| Crystal | Case | Functional | Remark | Result |
|---|---|---|---|---|
| unsupported (110) nanosheet comprising 8 cationic layers of m-Hf0.5Zr0.5O2 (P21/c) | Hf and Zr in alternate planes, with 4 H2O taken up on each face per 38 Å² cell | LDA on r2SCAN+rVV10 geometries | not checked against measurements | energy relative to the bulk monoclinic (P21/c) phase and free H2O at 0 K -336.8 meV per cation; energy of the crystal that it was cut from relative to the bulk monoclinic (P21/c) phase 0.3 meV per cation |
| vacuum-separated ZrO2 (010) slab containing 6 cation planes and constructed from the non-centrosymmetric orthorhombic structure (space group Pca2_1) | polar axis c, with 4 H2O taken up on each face per 27 Å² cell | r2SCAN on r2SCAN+rVV10 geometries | not checked against measurements | energy relative to the bulk monoclinic (P21/c) phase and free H2O at 0 K -193.3 meV per cation; energy of the crystal that it was cut from relative to the bulk monoclinic (P21/c) phase 50.0 meV per cation |
| a free-standing (011) film of 8 cation layers cut from monoclinic (P21/c) HfO2 | with 1 H2O taken up on each face per 37 Å² cell | r2SCAN+rVV10 | not checked against measurements | energy relative to the bulk monoclinic (P21/c) phase and free H2O at 0 K 269.4 meV per cation |